amorphous SiO2 with a methylated surface, used as a model of SiOCH, having 2.8 Si-CH3 and 1.4 OH per square nanometer, reaction O-H* + Hf(MeCp)2Me2 → O-Hf(MeCp)2Me* + CH4 (Hf(MeCp)2Me2 = dimethylbis(methylcyclopentadienyl)hafnium), 1.45 nm² cell, gas at 10 Pa | transition-state theory on HSE06-D3(BJ)//r2SCAN+rVV10 (remark: r2SCAN+rVV10 missed its lab check on sticking probabilities; one patch of a glass that a learned potential made; the slab may have a lower form) | Arrhenius activation energy of the reaction from the adsorbed state at 250 °C: 0.42 eV | log10 of the rate constant from the adsorbed state in s⁻¹ at 250 °C: 7.2 | lg(k_rev/s⁻¹), T = 250 °C: -12.7 | log10 of the reaction probability at 250 °C: -2.5
amorphous InGaZnO4 of low density (4.75 g/cm³), O atom (bonded to 2 In and 1 Ga; 2.37 Å from the defect) at interstitial H (charge +1; as a hydroxyl; nearest metals Ga at 2.4 Å, Zn at 2.6 Å, Ga at 3.2 Å, In at 3.2 Å and Ga at 3.4 Å) | LAK on r2SCAN geometries (remark: such values missed their lab check; a learned potential made the glass; includes a lasting rearrangement of the glass; the sign means little, as η is near 1) | oxygen-17 quadrupolar coupling C_Q: 3.88 MHz